PBEsol predicts that the band of the symmetric Ge-H stretch of GeH3 bonded to Ge (one mode per cell) at the reacting site after the step GeH4(g) → GeH3* + H* (at the two atoms of one dimer (bare Si and bare Ge)) on otherwise H-terminated Si(001)-2×1 (supercell cross-section 2.4 nm²) (remark: the product may have lower forms) has a mean length of the stretching bonds of 1.536 Å.